Crystal  Space group  Method  Result
InSn  P21/m  DFT (r2SCAN)  average partial charge on indium by Bader partitioning 0.07 e; average partial charge on tin by Bader partitioning -0.07 e
TmBe13  Fm-3c  DFT (r2SCAN)  average partial charge on thulium by Bader partitioning 1.55 e; average partial charge on beryllium by Bader partitioning -0.12 e
WNi2Ir  Pmmn  DFT (r2SCAN)  average partial charge on tungsten by Bader partitioning 1.06 e; average partial charge on nickel by Bader partitioning -0.09 e; average partial charge on iridium by Bader partitioning -0.87 e
C16H10O4  P-1  r2SCAN+rVV10  average partial charge on carbon by Bader partitioning 0.24 e; average partial charge on hydrogen by Bader partitioning 0.07 e; average partial charge on oxygen by Bader partitioning -1.13 e
VCo2B4  Immm  DFT (r2SCAN)  average partial charge on vanadium by Bader partitioning 1.35 e; average partial charge on cobalt by Bader partitioning 0.24 e; average partial charge on boron by Bader partitioning -0.46 e
perovskite PrMnO3  -  r2SCAN+U  average partial charge on praseodymium by Bader partitioning 2.22 e; average partial charge on manganese by Bader partitioning 1.80 e; average partial charge on oxygen by Bader partitioning -1.34 e
La2Mn2Se5  Ima2  r2SCAN+rVV10  average partial charge on lanthanum by Bader partitioning 1.86 e; average partial charge on manganese by Bader partitioning 1.12 e; average partial charge on selenium by Bader partitioning -1.19 e
cubic antiperovskite Ba3SnO  -  r2SCAN+rVV10  average partial charge on barium by Bader partitioning 1.22 e; average partial charge on tin by Bader partitioning -2.16 e; average partial charge on oxygen by Bader partitioning -1.49 e
Na2MnSnS4  C2  r2SCAN+rVV10  average partial charge on sodium by Bader partitioning 0.87 e; average partial charge on manganese by Bader partitioning 1.23 e; average partial charge on tin by Bader partitioning 1.60 e; average partial charge on sulfur by Bader partitioning -1.14 e
C3S8  P-1  r2SCAN+rVV10  average partial charge on carbon by Bader partitioning -0.42 e; average partial charge on sulfur by Bader partitioning 0.16 e
Y2IrAl  P21/m  DFT (r2SCAN)  average partial charge on yttrium by Bader partitioning 1.56 e; average partial charge on iridium by Bader partitioning -3.02 e; average partial charge on aluminum by Bader partitioning -0.10 e
BaGd2Se4  Pnma  r2SCAN+rVV10  average partial charge on barium by Bader partitioning 1.46 e; average partial charge on gadolinium by Bader partitioning 1.87 e; average partial charge on selenium by Bader partitioning -1.30 e
RhPdP  Pnma  DFT (r2SCAN)  average partial charge on rhodium by Bader partitioning -0.07 e; average partial charge on palladium by Bader partitioning 0.06 e; average partial charge on phosphorus by Bader partitioning 0.02 e
Mn3FeRh4  Pmmm  DFT (r2SCAN)  average partial charge on manganese by Bader partitioning 0.82 e; average partial charge on iron by Bader partitioning 0.71 e; average partial charge on rhodium by Bader partitioning -0.79 e
Sr2ZnIrO6  P-1  DFT (r2SCAN)  average partial charge on strontium by Bader partitioning 1.64 e; average partial charge on zinc by Bader partitioning 1.44 e; average partial charge on iridium by Bader partitioning 2.25 e; average partial charge on oxygen by Bader partitioning -1.16 e
ferroelectric LiTaO3  R3c  DFT (r2SCAN)  average partial charge on lithium by Bader partitioning 0.91 e; average partial charge on tantalum by Bader partitioning 3.04 e; average partial charge on oxygen by Bader partitioning -1.32 e
Ba2CrCl6  P21/c  r2SCAN+U+rVV10  average partial charge on barium by Bader partitioning 1.62 e; average partial charge on chromium by Bader partitioning 1.37 e; average partial charge on chlorine by Bader partitioning -0.77 e
K2Cr2SnS6  C2/m  DFT (r2SCAN)  average partial charge on potassium by Bader partitioning 0.82 e; average partial charge on chromium by Bader partitioning 1.43 e; average partial charge on tin by Bader partitioning 1.70 e; average partial charge on sulfur by Bader partitioning -1.04 e
CsRh2F7  C2/c  DFT (r2SCAN)  average partial charge on cesium by Bader partitioning 0.95 e; average partial charge on rhodium by Bader partitioning 1.68 e; average partial charge on fluorine by Bader partitioning -0.62 e
Sc2PtAl8  P4/mmm  DFT (r2SCAN)  average partial charge on scandium by Bader partitioning 1.29 e; average partial charge on platinum by Bader partitioning -4.66 e; average partial charge on aluminum by Bader partitioning 0.26 e
LaRhAsO  P4/nmm  DFT (r2SCAN)  average partial charge on lanthanum by Bader partitioning 2.00 e; average partial charge on rhodium by Bader partitioning -0.29 e; average partial charge on arsenic by Bader partitioning -0.36 e; average partial charge on oxygen by Bader partitioning -1.35 e
SrAg4Ga2  P42/mnm  DFT (r2SCAN)  average partial charge on strontium by Bader partitioning 1.37 e; average partial charge on silver by Bader partitioning -0.32 e; average partial charge on gallium by Bader partitioning -0.04 e
BaMg3Ga2  C2/m  DFT (r2SCAN)  average partial charge on barium by Bader partitioning 1.18 e; average partial charge on magnesium by Bader partitioning 1.27 e; average partial charge on gallium by Bader partitioning -2.49 e
AgCrO4  P21/c  DFT (r2SCAN)  average partial charge on silver by Bader partitioning 1.17 e; average partial charge on chromium by Bader partitioning 2.19 e; average partial charge on oxygen by Bader partitioning -0.84 e
Fr2Li3Br5  C2/m  r2SCAN+rVV10  average partial charge on francium by Bader partitioning 0.85 e; average partial charge on lithium by Bader partitioning 0.90 e; average partial charge on bromine by Bader partitioning -0.88 e
MgNiPdF6  P42nm  r2SCAN+U  average partial charge on magnesium by Bader partitioning 1.80 e; average partial charge on nickel by Bader partitioning 1.51 e; average partial charge on palladium by Bader partitioning 1.34 e; average partial charge on fluorine by Bader partitioning -0.77 e
CuCoCr4S8  F-43m  DFT (r2SCAN)  average partial charge on copper by Bader partitioning 0.63 e; average partial charge on cobalt by Bader partitioning 0.95 e; average partial charge on chromium by Bader partitioning 1.40 e; average partial charge on sulfur by Bader partitioning -0.90 e
Gd2Cu2O2TeSe  P4mm  DFT (r2SCAN)  average partial charge on gadolinium by Bader partitioning 2.05 e; average partial charge on copper by Bader partitioning 0.29 e; average partial charge on oxygen by Bader partitioning -1.37 e; average partial charge on tellurium by Bader partitioning -0.91 e; average partial charge on selenium by Bader partitioning -1.04 e
BaAl2Ge2O8 feldspar  -  DFT (r2SCAN)  average partial charge on barium by Bader partitioning 1.70 e; average partial charge on aluminum by Bader partitioning 2.57 e; average partial charge on germanium by Bader partitioning 2.52 e; average partial charge on oxygen by Bader partitioning -1.49 e
YAg2Si2  I4/mmm  DFT (r2SCAN)  average partial charge on yttrium by Bader partitioning 1.73 e; average partial charge on silver by Bader partitioning -0.37 e; average partial charge on silicon by Bader partitioning -0.49 e
Sr2U3S8  C2/m  r2SCAN+rVV10  average partial charge on strontium by Bader partitioning 1.58 e; average partial charge on uranium by Bader partitioning 2.11 e; average partial charge on sulfur by Bader partitioning -1.19 e
Ca8PdN4  F-43m  DFT (r2SCAN)  average partial charge on calcium by Bader partitioning 1.35 e; average partial charge on palladium by Bader partitioning -1.75 e; average partial charge on nitrogen by Bader partitioning -2.07 e